Calculated properties

At the HSE06 level, a vacancy of N next to interstitial H in beta-Si3N4 (P63/m) (on the N site with 3 Si neighbours at a mean 1.73 Å, net spin 0 μB at charge +2 and 1 μB at charge +1) (remark: one charge is never the lowest (negative U); such values missed their lab check) shows a full width at half maximum of the emission band at 0 K for electron capture at charge +2 of 0.43 eV.

At the r²SCAN on r²SCAN+rVV10 geometries level, a C atom (in C4H10Ga; bonded to 3 H and C; one of 2 alike) of reacted GaEt3 (split into C4H10Ga (on Ge) and C2H5 (on Si)) on bare Si0.5Ge0.5(100), with buckled dimers (p(2×2)) (coverage 0.82 per nm²) (remark: one random arrangement of the alloy; other products may be lower) shows an initial-state Bader charge of C (no core hole) of 0.07 e, a QTAIM charge of C in the presence of the core hole, including the hole's charge of -1.11 e and an increase in the adsorbate's Bader electron population with the core hole (an overestimate of the charge transfer) of 0.18.

At the r2SCAN level, an O atom (bonded to 1 In and 2 Ga at 1.85 to 2.05 Å) in amorphous In-Ga-O with In:Ga = 1:5 (melt-quench model no. 8, without defects) (remark: such values missed their lab check; a learned potential made the glass) shows a ¹⁷O quadrupolar coupling constant C_Q of 5.03 MHz and a quadrupolar asymmetry parameter η<sub>Q</sub> of 0.32.

According to r²SCAN+rVV10, a polar Pca2_1 ZrO<sub>2</sub>(001) slab between the (111) faces of two copper electrodes shorted together (8 cation layers thick, fcc Cu strained to match the film, abrupt interfaces, single domain, polarization referenced to cubic fluorite) (remark: the same calculation in HSE06 missed its lab check) has an E<sub>C</sub> − E<sub>F</sub> at the interface that the polarisation points towards of 2.53 eV and a Schottky barrier for holes Φ<sub>Bp</sub> (P toward the contact) of 1.87 eV.

According to r²SCAN+rVV10 on rev-vdW-DF2 geometries, an ordered monolayer of the alcohol C10H5F17O (R-OH → RO* + ½ H2, R = 1H,1H,2H,2H-perfluorodecyl) on bare (111)-oriented nickel surface (coverage 2.75 molecules nm⁻², 1 per surface cell) (remark: this kind of calculation missed its lab check; such changes were mostly too negative) has a work function shift relative to the uncoated surface of 0.11 eV.

At the PBEsol on rescaled r²SCAN geometries (VASP) level, Ir_Ag at the (111) CTB in Ag (Fm-3m, #225) (with respect to the same site in the bulk) (remark: not checked against measurements) shows a site energy at 0.0 Å from the fault center (hexagonal stacking) of 0.042 eV and an E<sub>seg</sub> (cubic stacking, 2.4 Å from the fault midplane) of 0.024 eV.

According to binary-encounter-Bethe (BEB) theory on G0W0 levels//ωB97X-D3(BJ), gaseous SiF3(NH3) (name: amminetrifluorosilicon) (remark: not checked against measurements) has an incident electron energy at maximum ionization cross section of 98 eV.

According to HSE06, Y on Hf's site next to interstitial Cu in monoclinic HfO2 (P21/c) (charge +1, spin 1/2, about C1 symmetry, nucleus: Y with 7 O at 2.16 to 2.34 Å, part of the defect, 3.0 Å from the atom with the most spin) (remark: hardly checked against measurements for such a metal; the isotropic part lacks core polarization) has a smallest-magnitude principal value of the ⁸⁹Y hyperfine tensor of 1.04 MHz, an intermediate-magnitude principal value of the ⁸⁹Y hyperfine tensor of 1.09 MHz and an yttrium-89 principal hyperfine coupling of greatest magnitude of 1.21 MHz.

According to RPBE//rev-vdW-DF2, the reaction AlH(CH<sub>3</sub>)<sub>2</sub>* → AlH(CH<sub>3</sub>)* + CH<sub>3</sub>* on Al-terminated RuAl(100) precovered with 1.9 PF<sub>3</sub> per nm² (surface cell area 1.07 nm²) (remark: it may split as it lands) has an E<sub>a</sub> from the adsorbed reactant of 0.80 eV.

At the RPBE//rev-vdW-DF2 level, the decomposition of Co(CO)<sub>3</sub>(NO)* to Co(CO)<sub>2</sub>(NO)* + CO* on I-covered Co/Si-terminated CoSi(100) at 4.3 I/nm² (surface cell area 1.17 nm²) (remark: the surface itself rearranges; an adsorbed state may be short-lived; the barrier may be far too high, as the top wasn't joined to the reactant; no saddle, as the path falls straight to the products; the reactant is unbound in this method, so this means little) shows an activation energy along the proposed path, from the adsorbed reactant of 0.65 eV.

According to r2SCAN, Br migration by the interstitial mechanism in Ti2N (P42/mnm) (at the highest saddle for diffusion along [001], Br next to 6 Ti and 6 N) has a partial charge on bromine from Bader analysis of -0.94 e and a V<sub>Bader</sub>(Br) of 17.8 Å3.

According to r2SCAN, an O atom (bonded to 2 Ga and 1 Zn; 3.02 Å from the defect) at interstitial H (charge +1; as a hydroxyl; nearest metals Zn at 2.4 Å, Zn at 2.4 Å, Zn at 2.6 Å, Ga at 2.8 Å and Zn at 2.8 Å) in a-InGaZnO (In:Ga:Zn = 1:3:6) (remark: not checked against measurements; a learned potential made the glass; includes a lasting rearrangement of the glass; without the cell's charged background, about 0.2 eV higher per unit of positive charge; with the core hole its sign may differ) has an O 1s BE shift (initial state only) vs. mean O BE of the defect-free film of 0.07 eV and an initial-state oxygen 1s core-electron binding energy minus that of the same atom without the defect of -0.07 eV.

According to PBE0-D3(BJ)/SMD//B3LYP-D4, F⁻-mediated splitting of In(OH)<sub>2</sub>(H<sub>2</sub>O)-NHIn(OH)<sub>2</sub>(H<sub>2</sub>O) (InN model cluster) at its In–N bond under aqueous conditions (with 3 extra explicit water molecules and 1 M etchant, route where the new group first attaches to the metal) (remark: this method missed its lab check; includes the metal's uptake of water; the metal may hold too few waters; forms with a further bridge, which can be much lower, were left out) has a free energy of the pre-reaction complex with respect to the isolated reactants at 25 °C of -9.3 kJ mol⁻¹, an activation free energy from the separated reactants to the first transition state (In–F bond formation) at 25 °C of 18.3 kJ mol⁻¹, a relative free energy of TS2 at 25 °C (In-N cleavage, separated reactants taken as zero) of 41.6 kJ mol⁻¹ and a ΔG of the product complex vs. separated reactants (25 °C) of -23.6 kJ mol⁻¹.

According to RPBE//rev-vdW-DF2, the reaction SiH2Cl2* → SiHCl2* + H* on Si-terminated PtSi(011) (axes b < a < c) precovered with 5.1 F per nm² (1.58 nm² cell) (remark: any barrier to entering the layer is left out) has a transition-state energy relative to the gas-phase reactant of 1.15 eV.

According to r²SCAN on HSE06 geometries, the Si<sub>Ga</sub>–H<sub>i</sub> complex in ZB GaAs (charge +1, spin 1/2, about C3v symmetry, nucleus: As with 1 H at 1.86 Å and 3 Ga at 2.43 Å, with the most spin) (remark: this charge is never the stable one; the isotropic part lacks core polarization; in a test radical the isotropic part was over 25% off the all-electron value) has an isotropic part of the ⁷⁵As hyperfine interaction of 150 MHz and a ⁷⁵As anisotropic hyperfine constant b (A∥ = a + 2b) of 190 MHz.

According to rev-vdW-DF2 with HSE06 band edges, the Re<sub>Al</sub> defect in ordered Ga<sub>0.875</sub>Al<sub>0.125</sub>As (F-43m, #216) (atomically ordered alloy, each species in equilibrium with its pure elemental phase) (remark: not checked against measurements) has a formation energy ΔE<sub>f</sub> with the Fermi level at the center of the bandgap of 3.50 eV and a favored charge state for the Fermi level at the gap center of 0.00 e.

According to optB88-vdW//rev-vdW-DF2, CH<sub>3</sub>CH(CH<sub>3</sub>)NH<sub>2</sub>(ads) on Ni<sub>2</sub>Al<sub>3</sub>(10-11) with Al termination (remark: the same calculation in rev-vdW-DF2 missed its lab check) has a surface binding energy of the adsorbate, E<sub>b</sub> (negative if bound) of -1.40 eV and a formation energy E<sub>f</sub> with respect to gaseous CH<sub>4</sub>, NH<sub>3</sub> and H<sub>2</sub> of 0.68 eV.

According to r2SCAN, N substituting for O near the SiO<sub>2</sub>/Al<sub>0.25</sub>Ga<sub>0.75</sub>N interfaces on both polar faces (a-SiO<sub>2</sub>, 2.2 Å from interface 1 on metal-polar Al<sub>0.25</sub>Ga<sub>0.75</sub>N(0001), site with 2 Si neighbours) (remark: one site in one model; includes a wider rearrangement of the stack; the same calculation in HSE06 missed its lab check) has a +2/+1 CTL relative to the Al<sub>0.25</sub>Ga<sub>0.75</sub>N VBM of 0.30 eV and a 0/-1 CTL relative to the Al<sub>0.25</sub>Ga<sub>0.75</sub>N VBM of 0.67 eV.

According to r2SCAN, a Ga atom (neighbours O at 1.78, 1.83 and 1.87 Å; nearest metal Ga at 3.00 Å; 1.4 Å from the defect) with the most spin in its sphere at an O vacancy with one H 3.9 Å away (charge 0; as H on metal; the missing O was bonded to 1 In and 2 Ga; the metals nearest to the vacant site are Ga at 1.4 Å, In at 2.2 Å, In at 2.5 Å, In at 2.6 Å and In at 3.6 Å) in amorphous In-Ga-O with In:Ga = 3:1 (remark: not checked against measurements; a learned potential made the glass; this method's Ga and In couplings were 30 to 70% too small in two measured radicals; the isotropic part lacks core polarization; this form is never the stable one in HSE06) has a ⁶⁹Ga isotropic hyperfine coupling constant of 1104 MHz, a smallest-magnitude principal value of the ⁶⁹Ga hyperfine tensor of 1039 MHz, an intermediate-magnitude principal component of the gallium-69 hyperfine interaction of 1044 MHz and a gallium-69 principal hyperfine parameter A of largest magnitude of 1230 MHz.

According to DD-PBE0 on HSE06 geometries, Re on Ga's site in wurtzite GaN (P63mc) (charge +1, spin 1/2, about Cs symmetry, nucleus: Ga with 4 N at 1.93 to 1.97 Å, 3.15 Å from the atom with the most spin) (remark: the sign means little, as η is near 1) has a C<sub>Q</sub>(⁶⁹Ga) of 9.51 MHz.

According to PBEsol, atomic Cl_ads on the (110) face of W (Im-3m, #229) (unreconstructed vicinal (5 4 -1) face with terraces 11.6 Å across, ledges along [1-11] decorated with one Cl per 8.2 Å, each binding to 2 edge-row W and 1 terrace W) has a height h above the ideal (unrelaxed) step edge of 1.81 Å, a lateral position relative to the bulk-terminated step edge (lower-terrace side positive) of -0.69 Å and a d<sub>min</sub>(Cl-W) of 2.46 Å.

At the ωB97M-V//r²SCAN+rVV10 level, the reaction Cr(CO)6 → Cr(CO)5* + CO (neutral ligand's displacement) on hydroxylated α-Al2O3(0001), with 15.3 bridging OH per nm² (1.37 nm² cell) (remark: not checked against measurements) shows an adsorption energy prior to reaction, negative for binding of -0.47 eV, an E<sub>rxn</sub> (separated products vs. separated reactants) of 0.42 eV, a pre-desorption reaction energy, from separated reactants to adsorbed products of 0.18 eV and an E<sub>des</sub> of the gaseous product of 0.24 eV.

At the ωB97X-D3(BJ) level, the gas-phase protolysis SiH3N(CH3)2 + CH3CH2OH → SiH2(N(CH3)2)(OCH2CH3) + H2 shows a reaction entropy change ΔS at 298 K and a pressure of 1 bar of -56.4 J/(mol K) and a ZPE correction to ΔH<sub>rxn</sub> of -15.0 kJ mol⁻¹.

According to HSE06, the Co<sub>Hf</sub> defect in zircon-type HfSiO<sub>4</sub> (charge -1, spin 2, about C2v symmetry, nucleus: Si with 4 O at 1.61 to 1.62 Å, 2.79 Å from the atom with the most spin) has a site spin magnetisation (Voronoi-cell integration) of 0.000 electrons, a s-orbital spin population in the atom's PAW sphere of -0.001 electrons, a site-projected net spin of p character (PAW sphere) of 0.001 electrons and a d-projected spin magnetization within the atom's PAW sphere of -0.001 electrons.

According to r²SCAN-D4/SMD//B3LYP-D4, the SiF<sub>3</sub>-Si(SiH<sub>3</sub>)<sub>2</sub>GeH<sub>3</sub>/F⁻ etch reaction (SiGe cluster model, Si-Si bond breaking, aqueous) (extra explicit waters: 3, etchant: 1 M, mechanism: associative) (remark: this method missed its lab check; the change with temperature is unreliable; the vibrations don't confirm a saddle) has a log10 k (Eyring, per bond, k in s⁻¹, 80 °C, 1 M etchant) of 7.2.

According to transition-state theory on r²SCAN+rVV10, an individual Au atom on the (100) surface of Pt (remark: this method missed its lab check on barriers; the prefactor is assumed, and may be tenfold off) has an adatom-surface atom exchange rate per path at 25 °C of 130 s⁻¹, an adatom-surface atom exchange rate per path at 100 °C of 14000 s⁻¹, an adatom-surface atom exchange rate per path at 250 °C of 3.1e+06 s⁻¹ and an adatom-surface atom exchange rate per path at 400 °C of 6e+07 s⁻¹.

According to rev-vdW-DF2, the band of the symmetric Ge-B stretch of BH2 bonded to two Ge (one mode per cell) at the reacting site after the step B2H6(g) → BH3* + BH3(g) (at two bonded surface atoms (bare Ge and bare Ge)) on H/Si(110) (H-capped everywhere but the reacting site) (cell area 1.3 nm²) (remark: the product may have lower forms) has an average length of the bonds undergoing the stretching vibration of 2.240 Å.

According to r2SCAN, ZnTe (F-43m) with Cl on 6.25% of the Te sites (1.1×10²¹ cm⁻³) (periodic array of neutral dopants, at the undoped r2SCAN+rVV10 lattice, no spin-orbit coupling) (remark: not checked against measurements) has a number of conduction electrons per impurity atom of 1.

At the PBEsol ΔSCF on r²SCAN+rVV10 geometries level, a surface F atom (bonded to Zr of the adsorbate; 0.4 Å above the adsorbate-free surface's top heavy atom) beside reacted Zr(NMe2)4 (split into C6H18FN3Zr (with F from the slab, on O and Si) and C2H6N (on Si)) on (101) facet of SiO<sub>2</sub> in the α-cristobalite phase capped with 4.9 F per nm² (at a coverage of 0.61/nm²) (remark: its lab check passed, but had no case like this; other products may be lower) shows a F 1s core ionization energy (relative to the vacuum level of the surface with no adsorbate, calibrated using one experimental peak) of 690.62 eV.

According to transition-state theory on r²SCAN+rVV10, an isolated Co adatom on Ir(111) under 3% biaxial compressive strain (remark: not checked against measurements) has a jump rate per path along the easiest diffusion direction at 25 °C of 3.1e+09 s⁻¹, a jump rate per path along the easiest diffusion direction at 100 °C of 1.2e+10 s⁻¹ and a jump rate per path along the easiest diffusion direction at 250 °C of 5.1e+10 s⁻¹.

According to r²SCAN with HSE06 band edges, Pt on Al's site in YAl3N4 (Cm) (an ordered alloy, on the 2a site with 4 N neighbours at a mean 1.95 Å) (remark: spin-orbit coupling matters here, and is left out; less sure for a partly filled d or f shell; the host's gap may be too narrow) has an ε(2+/+) − E<sub>v</sub> of 0.93 eV, an E<sub>c</sub> − ε(2+/+) of 2.79 eV, an ε(+/0) − E<sub>v</sub> of 1.25 eV, an E<sub>c</sub> − ε(+/0) of 2.46 eV, an ε(0/-) − E<sub>v</sub> of 1.96 eV and an E<sub>c</sub> − ε(0/-) of 1.75 eV.

According to transition-state theory on PBEsol, an individual P atom on the (0001) surface of Ti (remark: the same calculation in r2SCAN+rVV10 missed its lab check on barriers; the program warned about an electronic state) has a jump rate per path along the easiest diffusion direction at 25 °C of 1.8e+08 s⁻¹, a jump rate per path along the easiest diffusion direction at 100 °C of 1.5e+09 s⁻¹, a jump rate per path along the easiest diffusion direction at 250 °C of 1.7e+10 s⁻¹ and a jump rate per path along the easiest diffusion direction at 400 °C of 6.4e+10 s⁻¹.